At the GGA-PBEsol level, the (001) surface of RbBSe3 [P21/c] (5.9 Å film) shows a specific surface energy of 0.26 J/m². According to PBE+D3(BJ), a two-dimensional structure of NbMo2ReS8 [#6] (1 monolayer) has an ionization potential of 5.59 eV. At the GGA-PBE level, a two-dimensional structure of BiSb3SeSTe4 shows an E_vac − E_CBM of 4.48 eV. At the GGA-PBEsol level, a neutral lithium self-interstitial (Li_i) in Li16Nb2N8O [#148] (27-atom cell, chemical potentials of the pure elements) (remark: doubtful: it includes the strain energy of another functional's geometry) shows a formation energy E_f of 2.19 eV. At the DFT-LDA level, the (11-20) face of MgZn2O3 [#156] (9.6 Å thick film) shows an E_vac − E_CBM of 4.25 eV. According to GGA-PBEsol, the (001) face of CoNi2Si6 [#71] (11.3 Å thick film) has a workfunction of 4.91 eV. At the GGA-PBE level, ordered Ga0.375Al0.625Sb [#8] shows a cell volume per atom of 30.2 A^3/atom. At the optB88-vdW level, the (110) surface of TaNbC2 [P4/mmm] (6.7 Å film) shows an average DOS within approximately ±0.2 eV of the Fermi level of 0.420 states/eV per atom. At the r2SCAN meta-GGA level, the (100) face of Mn2AlAs [#4] (4.7 Å thick film) (remark: doubtful: it includes the strain energy of another functional's geometry) shows a specific surface energy of 0.96 J/m². At the GGA-PBE level, Li4Ge2Se5S [#1] shows an average electron effective mass of 0.42 m₀. At the MACE-MPA-0 (machine-learned potential) level, a neutral cadmium vacancy (V_Cd) in HCdOCl [#186] (32-atom cell, chemical potentials of the pure elements) shows a formation energy E_f of 4.41 eV. According to PET-OMat-S (machine-learned potential), Ni2AuSn [Cmcm] has a shear modulus (VRH average) of 32.93 GPa, a Hill Young's modulus E_H of 91.78 GPa, a Poisson's ratio (Voigt–Reuss–Hill average) of 0.394, a longitudinal sound speed in the polycrystalline material of 3.938 km/s, a polycrystalline shear wave velocity of 1.649 km/s and a θ_D^el of 225.9 K. At the PBE0@PBE level, YTeF [#129] shows a theoretical band gap E_g of 1.92 eV. According to rVV10, MgPbO2 [#99] has a theoretical band gap E_g of 1.45 eV. According to revPBE, hexagonal Pd2Ge [P-62m] has a theoretical band gap E_g of 0.00 eV. At the GGA-PBE level, the (101) face of Bi2O2Se [#139] (11.2 Å thick film) shows a specific surface energy of 0.35 J/m². At the rVV10 level, a two-dimensional structure of VNi3Te8 [#12] (2 layers thick) shows a cleavage energy E_cl of 0.60 J/m². According to PBE+D3(BJ), a two-dimensional structure of NbSSe [#160] (4 layers thick) has a mean nearest-neighbour distance of 2.507 Å, a thickness t measured between outermost atomic centres of 21.43 Å and a mean layer spacing of 6.058 Å. According to GGA-PBEsol, a neutral carbon-on-silicon antisite defect (C_Si) (site 3 of 4) in ordered Sn0.2Si0.8C [#160] (40-atom supercell) has an average displacement of first-nearest-neighbor atoms away from the defect site of -0.192 Å and a largest displacement of a host atom of 0.217 Å. According to DFT-LDA, the (110) face of ordered Hf0.5Ti0.5Se2 [#141] (6.2 Å thick film) has an E_vac − E_CBM of 5.30 eV. At the HSE06@PBE level, the (11-20) surface of NaYAsBr [R3m] (12.4 Å film) shows an E_vac − E_CBM of 2.23 eV. According to r2SCAN+rVV10, a two-dimensional structure of HfZr2SnS8 [#8] (2 layers thick) has an E_vac − E_CBM of 5.61 eV. According to MACE-MPA-0 (machine-learned potential), Ni3Au2Ag3Sn4 [#10] (remark: doubtful: it relaxed to a cell whose proportions differ from the given one's by over 8%) has a cell volume per atom of 17.9 A^3/atom. At the GGA-PBEsol level, the (11-20) face of Si2CGe [#160] (10.1 Å thick film) (remark: doubtful: the cells may differ in a second way, such as a distortion that only some of them made, so their differences needn't come from the stated change) shows a D(E_F) of 0.300 states/eV per atom. At the GGA-PBEsol level, Al4InGaN6 [#8] shows a cell volume per atom of 11.3 A^3/atom. According to DFT-LDA, a neutral antimony vacancy (V_Sb) (site 2 of 2) in TiMnPd2Sb2 [#160] (24-atom supercell) has an average DOS within approximately ±0.4 eV of the Fermi level of 0.513 states/eV per atom, a degree of spin polarisation around E_F of 14.62 %, a M_tot per cell of 16.76 μ_B and a maximum local spin moment of 3.854 μ_B. According to EAM (force field), MgAg2 [#227] has a cell volume per atom of 19.5 A^3/atom. According to GGA-PBE, a neutral selenium vacancy (V_Se) (site 2 of 2) in Cd6TeS3Se2 [#8] (36-atom cell, chemical potentials of the pure elements) has a formation energy E_f of 2.77 eV. According to HSE06 hybrid DFT, the (100) face of rutile (TiO2) (6.9 Å thick film) has a theoretical band gap E_g of 3.68 eV. In the lab, bulk TiO2 (rutile, P42/mnm) shows a band gap of 3.0 eV (direct). At the DFT-LDA level, a (100)-oriented slab of MnP (about 8 Å thick, with arsenic in place of the outermost phosphorus) shows an average DOS within approximately ±0.2 eV of the Fermi level of 0.860 states/eV per atom, a degree of spin polarisation around E_F of -6.52 % and a maximum local spin moment of 2.740 μ_B. At the GGA-PBE level, indium incorporated on the silicon sublattice (In_Si) (site 3 of 3) in moissanite-6H (SiC) (on 1 of 24 sublattice sites) shows a substitutional energy of 4.37 eV. According to GGA-PBE, S substituting for N (next to 4 Mo and 2 Nb) in NbMoN2 [Imm2] (6.25% S) has an average DOS within approximately ±0.4 eV of the Fermi level of 0.421 states/eV per atom.